Computed values

ωB97X-D3(BJ) run on bimolecular gas-phase exchange BBr3 + Al(CH3)3 → BBr2CH3 + Al(CH3)2Br finished: length of the first reactant's boron–bromine bond undergoing reaction = 1.89 Å, MBO(B–Br) for the reacting bond in the first reactant = 1.38, Hirshfeld charge q_B in reactant 1 = 0.09 e, r(Al-C) for the reacting bond of reactant 2 = 1.96 Å, Mayer bond order of the reacting Al-C bond in the second reactant = 1.05, q(Al) (Hirshfeld, second reactant) = 0.59 e